Simulation summary

Ir$_{2}$RhAl$_{8}$(001) surface in #71, 5.7 Å thick
functional: PBEsol
surface energy: 1.86 J m-2

ordered Hg$_{0.4}$Zn$_{0.6}$S$_{0.6}$Se$_{0.4}$ in #160, Zn$_\text{i}^{0}$, supercell of 40 atoms
functional: HSE06
calculated largest gap near E$_{F}$: 0.473 eV
calculated energy separation between the highest filled and lowest empty states: 0.473 eV
net μ$_{spin}$ per cell: 0.000 μ_B
maximum local spin moment: 0.000 μ_B

Cu$_{3}$AsSe$_{4}$ in #121, Rh$_\text{Cu}$ (site 1 of 2), on 1 of 12 sublattice sites
functional: TM
average DOS within approximately ±0.4 eV of the Fermi level: 0.403 states/eV per atom

MgLaRh4 in F-43m
functional: r2SCAN
a-axis length: 7.497 Å